r²SCAN run on SrRu2O6(10-11) slab (No. 162), t_film = 13.5 Å finished: surface energy per unit area = 0.6 J/m²